Calculated properties

amorphous SiO2 with 4.1 OH groups/nm², N atom (in a molecule with no bond to the surface; bonded to 2 C and Si) of intact adsorbed SiH(NMe2)3, coverage 0.69 per nm² by HSE06 ΔSCF on r2SCAN+rVV10 geometries (remark: not checked against measurements; one small patch, and a learned potential made the glass; the surface is metastable, as it has a lower form) => N 1s binding energy shift with respect to N bound to 2 C and one Si in gaseous tris(dimethylamino)silane 0.21 eV